PBEsol run on rhombohedral CsZnCdBO3Cl2 [R3, No. 146] finished: mean atomic volume = 24 A^3/atom
TM run on tetragonal GaAl4N2P3 [I-4m2, No. 119], +1% strain applied along the [001] axis finished: mean atomic volume = 16 A^3/atom
PET-OMat-S (machine-learned potential) run on hexagonal Mo4AlGeC2 [P-6m2, No. 187] finished: mean atomic volume = 13 A^3/atom
PBEsol run on tetragonal GdSBr [P4/nmm, No. 129] finished: mean atomic volume = 23 A^3/atom
PBEsol run on monoclinic Au2InBi2 [P21/m, No. 11], (100) plane strained biaxially by +0.8% finished: mean atomic volume = 26 A^3/atom
PET-MAD-S 1.6 (machine-learned potential) run on Hf4BC3 [Pm-3m], +0.8% uniaxial strain along [111] finished: mean atomic volume = 13 A^3/atom
PBEsol run on orthorhombic Rb2FeSe2 [Ibam, No. 72] finished: mean atomic volume = 31 A^3/atom
r2SCAN run on V3CP [Cmcm], -1% biaxial strain in the (001) plane finished: mean atomic volume = 11 A^3/atom